Computed values

1. SrPtAsO6 [P312]: DFT-r2SCAN sizes of spin moments (with spin-orbit coupling, Pt) 0.26 μB, net spin moment (with spin-orbit coupling) 0.88 μB per formula unit
2. barium uranium zirconium oxide (Ba3UZr2O9) [P-3m1, trigonal]: r2SCAN+U sizes of spin moments (with spin-orbit coupling, U) 1.54 μB, net spin moment (with spin-orbit coupling) 1.91 μB per formula unit